Relaxed structures from a DFT study of C at the coincidence interface of Ru(0001) with TiN(001)

They can include metastable forms and reference structures, such as a clean host or a free molecule. Learned potentials proposed many of the starting structures, and made any amorphous part.

A periodic cell (CN44Ru96Ti44), relaxed in r2SCAN with the first 38 atoms held:
185
Lattice="-2.7043 9.368 0 -10.8172 0 0 -0.429 -0.5017 21.4518" pbc="T T T"
Ti -2.168 0.465 18.149
N -4.201 0.799 18.135
Ti -6.295 1.341 18.107
N -8.354 1.766 18.148
Ti -3.885 2.95 18.144
N -5.932 3.42 18.097
Ti -7.97 3.885 18.119
Ti -5.561 5.494 18.135
N -7.658 6.037 18.132
Ti -9.691 6.379 18.146
N -5.207 7.596 18.126
Ti -7.274 8.098 18.121
N -9.36 8.602 18.129
N -10.891 -0.011 18.208
Ti -10.409 2.086 18.245
N -1.807 2.53 18.185
N -10.05 4.297 18.181
Ti -12.274 4.745 18.24
N -3.506 5.061 18.154
N -11.797 6.827 18.204
Ti -3.165 7.312 18.187
Ti -11.395 8.887 18.195
Ru -6.598 -0.209 20.249
Ru -7.976 2.171 20.239
Ru -5.228 7.061 20.241
Ru -3.906 0.036 20.282
Ru -2.406 2.287 20.295
Ru -9.383 4.516 20.277
Ru -3.836 4.66 20.254
Ru -7.951 6.779 20.281
Ru -1.024 -0.087 20.388
Ru -5.298 2.245 20.419
Ru -6.622 4.506 20.42
Ru -10.725 6.883 20.445
Ru -9.309 -0.116 20.604
Ru -13.286 6.917 20.571
Ru -10.657 2.24 20.667
Ru -11.979 4.565 20.661
Ru -4.786 1.188 0.981
Ru -2.074 1.191 1.013
Ru -6.15 3.513 1.036
Ru -3.433 3.544 1.024
Ru -7.492 5.845 1.008
Ru -4.788 5.905 0.996
Ru -8.829 8.191 0.996
Ru -6.144 8.245 0.95
Ru -7.462 1.185 1.058
Ru -8.818 3.546 1.114
Ru -10.17 5.889 1.139
Ru -2.11 5.874 1.142
Ru -3.452 8.22 1.051
Ru -10.206 1.199 1.199
Ru -11.577 3.528 1.198
Ru -11.545 8.23 1.18
Ru -7.472 7.455 3.139
Ru -8.83 0.436 3.241
Ru -6.12 0.42 3.155
Ru -3.426 0.426 3.156
Ru -0.746 0.415 3.212
Ru -2.104 2.749 3.198
Ru -7.481 2.762 3.181
Ru -4.776 2.771 3.165
Ru -11.543 5.118 3.248
Ru -8.829 5.109 3.193
Ru -6.121 5.114 3.167
Ru -3.449 5.098 3.174
Ru -12.907 7.455 3.24
Ru -10.182 7.456 3.21
Ru -4.79 7.454 3.155
Ru -10.182 2.779 3.257
Ru -7.491 1.224 5.327
Ru -4.763 1.224 5.255
Ru -6.13 3.568 5.287
Ru -3.397 3.573 5.338
Ru -10.184 5.906 5.348
Ru -7.483 5.9 5.277
Ru -4.755 5.91 5.298
Ru -2.075 5.908 5.35
Ru -8.838 8.25 5.284
Ru -6.098 8.261 5.281
Ru -10.19 1.222 5.376
Ru -2.045 1.227 5.356
Ru -11.545 3.563 5.361
Ru -8.838 3.574 5.361
Ru -11.543 8.258 5.373
Ru -3.41 8.257 5.354
Ru -6.119 0.467 7.336
Ru -7.454 7.498 7.302
Ru -3.41 0.491 7.414
Ru -7.493 2.787 7.413
Ru -4.751 2.808 7.372
Ru -6.103 5.16 7.366
Ru -4.74 7.447 7.427
Ru -10.212 7.466 7.449
Ru -8.832 0.481 7.548
Ru -10.174 2.821 7.541
Ru -2.058 2.772 7.517
Ru -8.847 5.139 7.461
Ru -3.42 5.12 7.482
Ru -11.523 5.154 7.508
Ru -12.868 7.486 7.529
Ru -0.698 0.43 7.553
Ru -6.118 3.607 9.346
Ru -4.798 1.267 9.409
Ru -7.445 5.998 9.393
Ru -8.826 8.322 9.371
Ru -6.059 8.298 9.426
Ru -2.022 5.926 9.549
Ru -7.352 1.278 9.571
Ru -11.5 3.646 9.57
Ru -2.039 1.137 9.704
Ru -10.158 1.372 9.716
Ru -3.44 3.495 9.719
Ru -8.722 3.645 9.7
Ru -4.839 5.854 9.679
Ru -3.394 8.14 9.659
Ru -10.157 5.963 9.758
Ru -11.499 8.368 9.752
C -7.453 7.678 10.665
Ti -4.124 0.877 11.787
N -6.346 1.228 11.806
N -3.811 3.003 11.849
Ti -5.869 3.286 11.769
N -8.091 3.75 11.85
N -5.523 5.551 11.816
Ti -5.116 7.62 11.822
Ti -9.504 8.574 11.81
Ti -10.875 0 11.875
N -2.119 0.478 11.86
Ti -8.452 1.709 11.875
N -10.481 2.043 11.875
Ti -1.753 2.595 11.878
Ti -10.192 4.184 11.894
N -12.202 4.657 11.937
Ti -3.438 5.118 11.855
Ti -7.742 5.729 11.884
N -9.785 6.29 11.873
Ti -11.86 6.734 11.891
N -3.123 7.278 11.865
N -11.49 8.845 11.878
N -7.347 7.982 11.984
N -4.224 0.841 13.914
Ti -6.302 1.258 13.939
N -5.938 3.386 13.901
Ti -5.559 5.502 13.918
N -7.663 5.91 13.943
N -5.202 7.65 13.939
N -9.398 8.494 13.936
N -10.862 -0.014 13.97
Ti -2.14 0.428 13.96
N -8.403 1.669 13.956
Ti -10.5 2.085 14.001
N -1.757 2.542 13.977
Ti -3.838 2.973 13.964
Ti -8.033 3.784 13.978
N -10.127 4.222 13.986
Ti -12.213 4.673 14.011
N -3.478 5.102 13.958
Ti -9.764 6.356 13.959
N -11.847 6.792 13.974
Ti -3.116 7.259 13.986
Ti -7.301 8.049 13.951
Ti -11.484 8.898 13.988
Ti -4.212 0.827 16.029
N -6.301 1.278 16.038
Ti -5.926 3.396 16.014
N -5.568 5.526 16.039
Ti -7.654 5.968 16.022
N -7.291 8.085 16.041
Ti -9.381 8.546 16.046
Ti -10.854 0.009 16.082
N -2.126 0.417 16.065
Ti -8.395 1.714 16.056
N -10.488 2.126 16.115
Ti -1.752 2.57 16.096
N -3.846 2.967 16.056
N -8.025 3.836 16.055
Ti -10.127 4.235 16.102
N -12.2 4.677 16.122
Ti -3.485 5.1 16.065
N -9.749 6.388 16.067
Ti -11.838 6.794 16.085
N -3.106 7.232 16.092
Ti -5.193 7.634 16.05
N -11.473 8.941 16.091

A slab (CN44Ru96Ti44), relaxed in r2SCAN with the first 38 atoms held:
185
Lattice="-2.7043 9.368 0 -10.8172 0 0 0 0 32.19" pbc="T T F"
N -4.201 0.799 12.841
Ti -6.295 1.341 12.812
Ti -3.885 2.95 12.849
N -5.932 3.42 12.803
Ti -7.97 3.885 12.824
Ti -5.561 5.494 12.841
N -7.658 6.037 12.838
N -5.207 7.596 12.832
Ti -7.274 8.098 12.827
N -9.36 8.602 12.834
Ti -2.168 0.465 12.855
N -8.354 1.766 12.853
N -1.807 2.53 12.89
N -10.05 4.297 12.887
Ti -1.456 4.745 12.945
N -3.506 5.061 12.86
Ti -9.691 6.379 12.852
N -11.797 6.827 12.91
Ti -3.165 7.312 12.892
Ti -11.395 8.887 12.901
N -2.778 9.357 12.914
Ti -10.409 2.086 12.95
Ru -7.976 2.171 14.945
Ru -5.228 7.061 14.946
Ru -3.906 0.036 14.987
Ru -2.406 2.287 15.001
Ru -9.383 4.516 14.982
Ru -3.836 4.66 14.959
Ru -7.951 6.779 14.987
Ru -9.302 9.159 14.955
Ru -5.298 2.245 15.125
Ru -6.622 4.506 15.125
Ru -3.728 9.281 15.093
Ru -10.725 6.883 15.151
Ru -2.468 6.917 15.277
Ru -12.013 9.252 15.31
Ru -10.657 2.24 15.373
Ru -11.979 4.565 15.367
N -2.115 0.434 6.516
N -6.299 1.29 6.502
N -10.48 2.142 6.518
N -3.836 2.989 6.51
N -8.022 3.845 6.506
N -1.379 4.692 6.52
N -5.558 5.545 6.503
N -9.743 6.399 6.513
N -3.098 7.245 6.519
N -7.281 8.102 6.501
N -11.465 8.956 6.518
Ti -0.028 0.013 6.684
Ti -4.2 0.86 6.661
Ti -8.398 1.717 6.674
Ti -1.742 2.569 6.683
Ti -5.929 3.415 6.655
Ti -10.115 4.267 6.681
Ti -3.462 5.119 6.676
Ti -7.658 5.972 6.661
Ti -11.83 6.822 6.683
Ti -5.184 7.672 6.668
Ti -9.378 8.531 6.667
N -4.208 0.861 8.631
Ti -6.301 1.29 8.649
N -8.392 1.713 8.649
N -5.929 3.417 8.622
Ti -5.556 5.543 8.648
N -7.65 5.972 8.631
N -5.189 7.675 8.642
Ti -7.281 8.1 8.647
N -9.373 8.527 8.639
N -0.027 0.012 8.661
Ti -2.117 0.436 8.665
Ti -10.481 2.137 8.674
N -1.746 2.568 8.664
Ti -3.837 2.987 8.656
Ti -8.022 3.848 8.653
N -10.112 4.267 8.663
Ti -1.377 4.697 8.676
N -3.466 5.122 8.652
Ti -9.741 6.399 8.662
N -11.831 6.823 8.659
Ti -3.098 7.255 8.673
Ti -11.465 8.948 8.671
Ti -4.198 0.841 10.708
Ti -8.397 1.725 10.736
Ti -5.926 3.421 10.699
Ti -3.467 5.105 10.739
Ti -7.655 5.995 10.707
Ti -5.185 7.648 10.725
Ti -9.379 8.552 10.721
Ti -0.029 0.018 10.756
N -2.116 0.432 10.781
N -6.298 1.293 10.754
N -10.481 2.142 10.818
Ti -1.742 2.576 10.769
N -3.837 2.981 10.771
N -8.021 3.853 10.761
Ti -10.118 4.257 10.772
N -1.377 4.692 10.819
N -5.56 5.541 10.761
N -9.742 6.402 10.78
Ti -11.83 6.813 10.754
N -3.097 7.245 10.8
N -7.282 8.102 10.755
N -11.467 8.955 10.802
Ru -5.227 0.675 17.146
Ru -6.584 7.73 17.123
Ru -7.893 0.669 17.226
Ru -2.516 0.67 17.175
Ru -6.588 2.998 17.207
Ru -3.877 3.026 17.188
Ru -7.927 5.328 17.182
Ru -5.23 5.387 17.163
Ru -9.266 7.678 17.167
Ru -3.894 7.701 17.212
Ru -9.246 3.032 17.275
Ru -10.596 5.376 17.297
Ru -2.552 5.356 17.302
Ru -11.974 7.714 17.338
Ru -10.644 0.679 17.353
Ru -1.2 3.009 17.351
Ru -5.228 2.234 19.33
Ru -6.574 4.579 19.34
Ru -3.903 4.574 19.337
Ru -7.921 6.922 19.312
Ru -5.245 6.927 19.33
Ru -9.271 9.254 19.339
Ru -6.585 9.261 19.324
Ru -7.924 2.23 19.357
Ru -2.555 2.222 19.353
Ru -10.623 2.252 19.399
Ru -11.987 4.594 19.387
Ru -9.272 4.579 19.375
Ru -10.62 6.927 19.383
Ru -2.539 6.931 19.379
Ru -11.972 9.276 19.397
Ru -3.902 9.257 19.363
Ru -10.642 0.675 21.511
Ru -7.922 0.678 21.518
Ru -5.227 0.679 21.461
Ru -2.534 0.679 21.509
Ru -9.28 3.022 21.529
Ru -6.576 3.024 21.486
Ru -3.882 3.025 21.495
Ru -1.182 3.018 21.496
Ru -10.632 5.362 21.506
Ru -7.927 5.367 21.492
Ru -5.233 5.367 21.476
Ru -2.534 5.363 21.494
Ru -11.984 7.702 21.52
Ru -9.276 7.708 21.499
Ru -6.582 7.708 21.487
Ru -3.888 7.705 21.501
Ru -7.93 2.244 23.636
Ru -5.231 2.242 23.64
Ru -2.529 2.243 23.636
Ru -12 4.58 23.644
Ru -6.583 4.582 23.649
Ru -3.877 4.58 23.634
Ru -7.933 6.927 23.605
Ru -5.235 6.917 23.646
Ru -2.53 6.93 23.64
Ru -11.989 9.267 23.649
Ru -9.281 9.269 23.649
Ru -6.588 9.262 23.645
Ru -3.884 9.263 23.642
Ru -10.642 2.241 23.651
Ru -9.279 4.586 23.652
Ru -10.632 6.924 23.656
Ru -10.644 0.668 25.685
Ru -7.931 0.684 25.693
Ru -5.222 0.744 25.682
Ru -2.53 0.675 25.69
Ru -9.296 3.025 25.696
Ru -6.578 3.02 25.69
Ru -3.877 3.02 25.685
Ru -1.173 3.023 25.684
Ru -10.696 5.323 25.684
Ru -5.175 5.321 25.68
Ru -2.523 5.376 25.68
Ru -11.989 7.698 25.693
Ru -3.883 7.708 25.69
Ru -7.932 5.271 25.754
Ru -9.369 7.757 25.752
Ru -6.501 7.751 25.752
C -7.935 6.925 26.72

A slab (CN44Ru96Ti44), relaxed in r2SCAN with the first 38 atoms held:
185
Lattice="-2.7043 9.368 0 -10.8172 0 0 0 0 32.19" pbc="T T F"
N -4.201 0.799 12.841
Ti -6.295 1.341 12.812
Ti -3.885 2.95 12.849
N -5.932 3.42 12.803
Ti -7.97 3.885 12.824
Ti -5.561 5.494 12.841
N -7.658 6.037 12.838
N -5.207 7.596 12.832
Ti -7.274 8.098 12.827
N -9.36 8.602 12.834
Ti -2.168 0.465 12.855
N -8.354 1.766 12.853
N -1.807 2.53 12.89
N -10.05 4.297 12.887
Ti -1.456 4.745 12.945
N -3.506 5.061 12.86
Ti -9.691 6.379 12.852
N -11.797 6.827 12.91
Ti -3.165 7.312 12.892
Ti -11.395 8.887 12.901
N -2.778 9.357 12.914
Ti -10.409 2.086 12.95
Ru -7.976 2.171 14.945
Ru -5.228 7.061 14.946
Ru -3.906 0.036 14.987
Ru -2.406 2.287 15.001
Ru -9.383 4.516 14.982
Ru -3.836 4.66 14.959
Ru -7.951 6.779 14.987
Ru -9.302 9.159 14.955
Ru -5.298 2.245 15.125
Ru -6.622 4.506 15.125
Ru -3.728 9.281 15.093
Ru -10.725 6.883 15.151
Ru -2.468 6.917 15.277
Ru -12.013 9.252 15.31
Ru -10.657 2.24 15.373
Ru -11.979 4.565 15.367
C -7.283 8.114 5.372
N -2.107 0.438 6.532
N -6.304 1.295 6.513
N -10.483 2.143 6.523
N -3.834 2.981 6.505
N -8.025 3.849 6.502
N -1.377 4.688 6.525
N -5.555 5.538 6.515
N -9.751 6.392 6.528
N -3.102 7.244 6.517
N -11.462 8.954 6.515
Ti -4.197 0.959 6.604
Ti -7.663 5.867 6.607
Ti -5.089 7.642 6.608
Ti -9.474 8.556 6.606
Ti -0.014 0.037 6.686
Ti -8.391 1.741 6.679
Ti -1.727 2.57 6.686
Ti -5.93 3.414 6.662
Ti -10.132 4.262 6.684
Ti -3.468 5.092 6.682
Ti -11.846 6.794 6.685
N -7.281 8.1 6.661
N -4.207 0.873 8.623
N -5.929 3.415 8.625
N -7.652 5.958 8.623
N -5.175 7.67 8.633
Ti -7.282 8.1 8.586
N -9.388 8.529 8.63
N -0.031 0.014 8.665
Ti -2.126 0.421 8.657
Ti -6.296 1.269 8.653
N -8.392 1.709 8.652
Ti -10.483 2.133 8.684
N -1.744 2.565 8.667
Ti -3.828 2.988 8.672
Ti -8.031 3.843 8.669
N -10.115 4.267 8.666
Ti -1.376 4.698 8.686
N -3.466 5.123 8.655
Ti -5.561 5.561 8.653
Ti -9.734 6.411 8.654
N -11.828 6.819 8.662
Ti -3.086 7.256 8.679
Ti -11.478 8.946 8.677
Ti -4.199 0.849 10.724
Ti -8.393 1.73 10.733
Ti -5.926 3.42 10.698
Ti -3.472 5.1 10.737
Ti -7.654 5.985 10.722
Ti -5.178 7.648 10.745
N -7.282 8.1 10.74
Ti -9.386 8.549 10.74
Ti -0.027 0.02 10.756
N -2.117 0.43 10.78
N -6.298 1.291 10.755
N -10.481 2.142 10.822
Ti -1.743 2.576 10.771
N -3.838 2.974 10.772
N -8.02 3.857 10.763
Ti -10.117 4.256 10.775
N -1.377 4.69 10.824
N -5.561 5.541 10.763
N -9.742 6.402 10.78
Ti -11.833 6.808 10.754
N -3.102 7.246 10.798
N -11.463 8.953 10.8
Ru -5.225 0.673 17.149
Ru -6.584 7.726 17.114
Ru -7.893 0.668 17.227
Ru -2.514 0.67 17.174
Ru -6.586 2.996 17.206
Ru -3.875 3.024 17.188
Ru -7.926 5.328 17.175
Ru -5.228 5.384 17.166
Ru -9.261 7.671 17.159
Ru -3.892 7.699 17.211
Ru -9.243 3.029 17.275
Ru -10.595 5.373 17.299
Ru -2.55 5.352 17.303
Ru -11.974 7.711 17.337
Ru -10.641 0.677 17.354
Ru -1.2 3.007 17.351
Ru -5.223 2.23 19.334
Ru -6.57 4.577 19.334
Ru -3.9 4.57 19.341
Ru -7.917 6.917 19.322
Ru -5.243 6.92 19.324
Ru -9.265 9.248 19.331
Ru -6.582 9.256 19.319
Ru -10.621 2.249 19.4
Ru -7.919 2.226 19.357
Ru -2.552 2.219 19.355
Ru -11.983 4.589 19.39
Ru -9.268 4.577 19.37
Ru -10.616 6.923 19.378
Ru -2.535 6.923 19.381
Ru -11.969 9.271 19.397
Ru -3.897 9.252 19.364
Ru -10.637 0.67 21.51
Ru -7.918 0.671 21.513
Ru -5.221 0.672 21.477
Ru -2.526 0.674 21.505
Ru -9.274 3.014 21.525
Ru -6.571 3.016 21.485
Ru -3.877 3.018 21.504
Ru -1.177 3.012 21.502
Ru -10.628 5.357 21.521
Ru -7.92 5.359 21.487
Ru -5.227 5.361 21.495
Ru -2.529 5.356 21.5
Ru -11.983 7.696 21.517
Ru -9.269 7.699 21.493
Ru -6.578 7.701 21.482
Ru -3.88 7.7 21.498
Ru -10.634 2.234 23.649
Ru -7.921 2.234 23.64
Ru -5.226 2.229 23.642
Ru -2.525 2.233 23.644
Ru -11.987 4.575 23.649
Ru -9.274 4.577 23.643
Ru -6.576 4.575 23.643
Ru -3.877 4.575 23.639
Ru -10.627 6.92 23.645
Ru -7.926 6.917 23.638
Ru -5.228 6.916 23.636
Ru -2.525 6.917 23.647
Ru -11.983 9.261 23.646
Ru -9.275 9.258 23.638
Ru -6.58 9.256 23.636
Ru -3.877 9.259 23.644
Ru -10.63 0.667 25.684
Ru -7.925 0.669 25.686
Ru -5.22 0.67 25.685
Ru -2.526 0.672 25.686
Ru -9.28 3.014 25.689
Ru -6.572 3.013 25.685
Ru -3.877 3.012 25.687
Ru -1.165 3.01 25.685
Ru -10.634 5.356 25.688
Ru -7.923 5.354 25.686
Ru -5.227 5.353 25.687
Ru -2.518 5.356 25.684
Ru -11.984 7.694 25.685
Ru -9.276 7.695 25.686
Ru -6.575 7.695 25.685
Ru -3.874 7.7 25.684
